1. a-GaZnO (Ga:Zn = 2:1), O atom (neighbours Ga at 1.87 Å (which has 4 O), Ga at 1.94 Å (4 O), Zn at 2.06 Å (3 O), Zn at 2.07 Å (5 O); 3.0 Å from the defect) at an O vacancy (charge 0; the missing O was bonded to 2 Ga and 1 Zn; nearest metals Zn at 1.3 Å, Ga at 1.6 Å, Ga at 2.8 Å, Ga at 3.2 Å and Ga at 3.5 Å): r2SCAN with half a core hole (remark: such values missed their lab check; a learned potential made the glass; includes a lasting rearrangement of the glass) O K-edge NEXAFS onset shift referenced to the same atom without the defect 0.45 eV, O K-edge XAS spectral centroid relative to that of the same atom in the absence of the defect 0.07 eV
2. amorphous oxide with a metal composition of In:Ga:Zn = 1:1:2, O atom (of a hydroxyl; neighbours Zn at 2.10 Å (which has 4 O), In at 2.18 Å (6 O), In at 2.35 Å (5 O); H at 0.996 Å; 1.0 Å from the defect) at interstitial H (charge +1; as a hydroxyl; nearest metals Zn at 2.2 Å, Zn at 2.5 Å, In at 2.6 Å, In at 2.8 Å and In at 2.8 Å): r2SCAN with half a core hole (remark: such values missed their lab check; a learned potential made the glass) O K-edge NEXAFS onset shift referenced to the same atom without the defect 1.78 eV, O K-edge XAS spectral centroid relative to that of the same atom in the absence of the defect 1.22 eV